Formula, Symmetry, Theory, Remark, ΔEf [eV per atom]
Cs2NaLuI6, Fm-3m, PET-MAD-S 1.6+D3(BJ) (machine-learned potential), -, -1.90
HfZrSn, P4/nmm, DFT-r2SCAN, -, -0.46
Ag6As2O6SeS, R3, MACE-MPA-0 (machine-learned potential), -, -0.44
WAg2Cu, P4/mmm, SevenNet-l3i5 (machine-learned potential), -, 0.44
Na2LiAlI4, I4/mmm, DFT-r2SCAN, -, -1.16
Ca3In6Bi2Sb, C2/m, DFT-r2SCAN, -, -0.46
Pd3Sn, Pmmn, BLYP, doubtful: it includes the strain energy of another functional's geometry, -0.29
Hf2PS2, R-3m, rVV10, -, -1.47
Ir6Cd3AlGa2, Cmmm, PET-OMat-S (machine-learned potential), -, -0.21
TiZr2, P6/mmm, DFT-r2SCAN, -, 0.05
Ba2HFCl2, P-4m2, DFT-HSE06, doubtful: it includes the strain energy of another functional's geometry, -2.59
SrMg3S4, P4/mmm, DFT-PBEsol, -, -1.55
La3LuS4TeSe, P1, r2SCAN+D4+SOC, -, -2.31
AgTlSnCl6, P312, optB88-vdW, -, -1.04
Sn4Se3S3, P2/m, HSE06+D3(BJ), -, -0.47
VSb4, C2/c, DFT (LDA), doubtful: it includes the strain energy of another functional's geometry, 0.08
Zr2Ge, P4/nmm, PET-MAD-S 1.6 (machine-learned potential), -, -0.73
WRh3, P63/mmc, RPA@r2SCAN, -, -0.29
CaOsRuO6, P312, DFT (LDA), doubtful: it includes the strain energy of another functional's geometry, -1.82
Ca2ThTeS3, Amm2, SevenNet-0 (machine-learned potential), -, -1.88
CaPt3Al2, P6/mmm, GAM, -, -0.65
Ti2MoRu, P4/mmm, RPA@r2SCAN, -, -0.38
stannite Zn2CuInS4, I-42m, r2SCAN-L, -, -0.78
HgGa2Se2, R-3m, PET-OMAD-S (machine-learned potential), doubtful: it relaxed to a cell whose proportions differ from the given one's by over 8%, -0.39